Calculations on Gd2 Ni2 O5 in P-1, no. 2 with r2SCAN+U yield an energy of formation of -2.57 eV/atom. Calculations on S1 Sc2 Te2 in C2/c, no. 15 with r2SCAN+rVV10 yield an energy of formation of -1.68 eV/atom. With r2SCAN+U, we obtain for Cs2 Ga2 O10 P2 in P-1, no. 2 an energy of formation of -2.25 eV/atom. Calculations on F2 Mg1 Mn2 Na2 P2 in I4/mmm, no. 139 with HSEsol yield an energy of formation of -1.67 eV/atom. Calculations on ZnB2O4 in R-3 (no spin) with r2SCAN+U yield an energy of formation of -2.35 eV/atom. With B3LYP, we obtain for N3 S2 Se1 Ta3 in C2/m, no. 12 an energy of formation of -1.13 eV/atom. Calculations on Ca1 La1 O2 in P4/nmm, no. 129 with r2SCAN yield an energy of formation of -3.10 eV/atom. With r2SCAN, we obtain for Ag1 F24 Hg6 In1 O4 Si4 in P1, no. 1 an energy of formation of -2.38 eV/atom. With r2SCAN+rVV10, we obtain for Br3 H1 Mn4 Te2 in P2221, no. 17 an energy of formation of -0.70 eV/atom. With r2SCAN, we obtain for alpha-lithium alanate in P21/c, no. 14 an energy of formation of -0.20 eV/atom. In experiments on it, the formation enthalpy is -116.3 kJ/mol (298.15 K). Calculations on Bi3 Hf1 Pb1 Pt4 Y3 in P-42m, no. 111 with r2SCAN yield an energy of formation of -1.06 eV/atom. With r2SCAN, we obtain for Fe2 Nb1 Rh3 in P-62m, no. 189 an energy of formation of -0.18 eV/atom. Calculations on Sb1 Sn1 Te1 in P-3m1, no. 164 with r2SCAN yield an energy of formation of -0.17 eV/atom. With PBEsol, we obtain for Mn2 Sc1 Ti4 in I4/mmm, no. 139 an energy of formation of -0.02 eV/atom. Calculations on Ga1 Gd1 O2 in P21, no. 4 with r2SCAN yield an energy of formation of -2.72 eV/atom. With r2SCAN, we obtain for Mg2 O3 Sr1 in P42/mnm, no. 136 an energy of formation of -2.80 eV/atom. Calculations on Ba1 In1 Ni1 O4 in P21/c, no. 14 with r2SCAN+U yield an energy of formation of -1.89 eV/atom. Calculations on B6 Ti5 in Cmmm, no. 65 with r2SCAN yield an energy of formation of -0.95 eV/atom. Calculations on In1 Nd1 O5 Si1 in C2/c, no. 15 (without spin polarization) with r2SCAN yield an energy of formation of -2.91 eV/atom. Calculations on CrSCl (chromium thiochloride) in I41/a, no. 88 with r2SCAN+rVV10 yield an energy of formation of -1.28 eV/atom. Calculations on Bi5 Ni1 Rh4 in Cmcm, no. 63 with r2SCAN+rVV10 yield an energy of formation of -0.11 eV/atom. Calculations on LiScP in P-62m with r2SCAN yield an energy of formation of -1.09 eV/atom. With r2SCAN+rVV10, we obtain for TaBF8 in P21 an energy of formation of -3.28 eV/atom. Calculations on Fe1 Nb2 in I4/mmm, no. 139 with r2SCAN yield an energy of formation of 0.07 eV/atom.